SnPbSSe in Pm was studied in DFT (LDA) (remark: doubtful: it includes the strain energy of another functional's geometry), where its formation energy equals -0.49 eV per atom.
Within DFT (r2SCAN), Ni3Ag3Sn2 in P-4m2 is found to have a formation energy of 0.06 eV per atom.